Calculations on nitrogen substituting for oxygen in amorphous InGaZnO₄ with a low density of 5.24 g/cm³ (at an O site originally bonded to Ga at 1.83 Å, Zn at 1.98 Å, In at 2.05 Å) with HISS (remark: a learned potential made the glass; not checked against measurements, and a related check on crystals missed; a single hole may be bound too weakly; one site in one model) yield a correlation energy U including structural relaxation of 1.48 eV.

With TASK, we obtain for hydrogen interstitial near the heterointerface of an amorphous Al₂O₃ film on amorphous InGa₃Zn₂O₈ (1.9 Å into the amorphous Al2O3 from interface 1, bonded to 1 O at charge +1, bonded to 1 Ga at charge -1) (remark: one site in one model; the H stays a proton, with its electrons on the stack's own atoms; its depth differs with its charge; the same calculation in HSE06 missed its lab check) a U_eff = E(q+1) + E(q−1) − 2E(q) at q = 0 of -0.92 eV.